Computed values

| compound | space group | method | result | measured |
|---|---|---|---|---|
| BeSi5C4N2 | #115 | DFT (r2SCAN) | density 3.24 g/cm³; energy above competing phases 37 meV/atom; cohesive energy 6.22 eV/atom | - |
| TiV4WSi2 | Pm | DFT (r2SCAN) | density 7.55 g/cm³; cohesive energy 5.52 eV/atom; states at Fermi level 1.096 per eV per atom | - |
| Cs2Bi2V2WO12 | C2/c | DFT (PBEsol) | density 5.69 g/cm³; energy above competing phases 25 meV/atom | - |
| LiZn5N4 | P-42m | DFT (r2SCAN) | density 5.72 g/cm³; energy above competing phases 243 meV/atom; cohesive energy 2.70 eV/atom; states at Fermi level 0.34 per eV per atom | - |
| Mg3N2 | #194 | DFT (r2SCAN) | density 2.68 g/cm³; energy above competing phases 67 meV/atom; cohesive energy 3.80 eV/atom | Mg3N2 (Ia-3): density = 2.71 g/cm³ (specific gravity), cohesive energy = 439.58 kcal/mol (0 K) |
| ordered Ga0.2Al0.8As | #160 | DFT (r2SCAN) | density 4.01 g/cm³; energy above competing phases 1 meV/atom; cohesive energy 3.75 eV/atom | - |
| Y3TaInAlSi4 | #6 | DFT (r2SCAN) | density 5.92 g/cm³; cohesive energy 5.05 eV/atom; states at Fermi level 0.304 per eV per atom | - |
| CsCl-type RuSi | Pm-3m | DFT (r2SCAN) | density 8.67 g/cm³; energy above competing phases 10 meV/atom; cohesive energy 6.13 eV/atom; states at Fermi level 0.12 per eV per atom | density = 8.5 g/cm³ (β, B2) |
| RbGaTe2 | C2/m | r²SCAN+rVV10 | density 4.66 g/cm³; cohesive energy 3.04 eV/atom | - |
| Li3MgV4Co5Ge5 | Imm2 | r²SCAN+rVV10 | density 6.77 g/cm³; energy above competing phases 60 meV/atom; cohesive energy 4.28 eV/atom | - |
| Ti2Ag5C | #164 | DFT (r2SCAN) | density 8.46 g/cm³; energy above competing phases 29 meV/atom; cohesive energy 4.18 eV/atom; states at Fermi level 0.48 per eV per atom | - |
| ordered CuMg2.5Cd1.5I9 | #150 | r²SCAN+rVV10 | density 5.17 g/cm³; energy above competing phases 47 meV/atom; cohesive energy 2.56 eV/atom | - |
| SrSbSe2F | #129 | vdW-DF-cx | density 5.40 g/cm³; energy above competing phases 6 meV/atom; states at Fermi level 0.01 per eV per atom | - |
| PbBiS3Cl | C2/m | r²SCAN+rVV10 | density 6.12 g/cm³; energy above competing phases 34 meV/atom; cohesive energy 3.33 eV/atom | - |
| Ge2Te3 | #1 | r²SCAN+rVV10 | density 4.98 g/cm³; energy above competing phases 18 meV/atom; cohesive energy 3.16 eV/atom | - |
| (NO2)B2F7 | C2/c | r²SCAN+rVV10 | density 2.21 g/cm³; cohesive energy 4.66 eV/atom | - |
| Ir4Si3As | #6 | DFT (r2SCAN) | density 13.11 g/cm³; energy above competing phases 58 meV/atom; cohesive energy 6.28 eV/atom; states at Fermi level 0.26 per eV per atom | - |
| Au3Cr7O12 | P-31m | r²SCAN+U | density 7.72 g/cm³; energy above competing phases 55 meV/atom | - |
| CuZn2Sb2O8 | #12 | DFT (r2SCAN) | density 6.06 g/cm³; energy above competing phases 94 meV/atom; cohesive energy 4.06 eV/atom | - |
| LiMg2AlS4 | I-4 | DFT (r2SCAN) | density 2.07 g/cm³; energy above competing phases 24 meV/atom; cohesive energy 4.10 eV/atom | - |
| Fe2GeO5 | #44 | r²SCAN+U | density 4.95 g/cm³; energy above competing phases 41 meV/atom | - |
| MgSiSe3 | #8 | DFT (r2SCAN) | density 3.76 g/cm³; energy above competing phases 124 meV/atom; cohesive energy 3.59 eV/atom | - |
| NaSnF3 | #62 | DFT (r2SCAN) | density 4.25 g/cm³; energy above competing phases 59 meV/atom; cohesive energy 4.00 eV/atom | - |
| ordered Ga0.5Al0.5Te0.5Se0.5 | #186 | r²SCAN+D4 | density 4.53 g/cm³; energy above competing phases 43 meV/atom | - |
| Li2Ru12Rh3Pd3 | P-6m2 | DFT (r2SCAN) | density 11.31 g/cm³; energy above competing phases 25 meV/atom; cohesive energy 5.44 eV/atom; states at Fermi level 0.74 per eV per atom | - |
| Ca3Ag4I10 | #2 | DFT (r2SCAN) | density 4.49 g/cm³; energy above competing phases 20 meV/atom; cohesive energy 2.90 eV/atom | - |
| ordered In0.25Al0.75As | #215 | DFT (r2SCAN) | density 4.26 g/cm³; energy above competing phases 11 meV/atom; cohesive energy 3.64 eV/atom | - |
| K4ZrTe4 | #14 | DFT (r2SCAN) | density 3.17 g/cm³; energy above competing phases 10 meV/atom; cohesive energy 3.26 eV/atom | - |
| Mo2Pt | #63 | DFT (r2SCAN) | density 13.80 g/cm³; energy above competing phases 142 meV/atom; states at Fermi level 0.75 per eV per atom | - |
| Cu2HgGeTeS3 | #8 | DFT (r2SCAN) | density 5.91 g/cm³; energy above competing phases 73 meV/atom; cohesive energy 3.20 eV/atom | - |
| Ba3MgAu3 | C2/m | DFT (r2SCAN) | density 7.58 g/cm³; energy above competing phases 18 meV/atom; cohesive energy 3.27 eV/atom; states at Fermi level 0.66 per eV per atom | - |
| Tl2InSbSe4 | #166 | DFT (r2SCAN) | density 7.12 g/cm³; energy above competing phases 23 meV/atom; cohesive energy 2.92 eV/atom | - |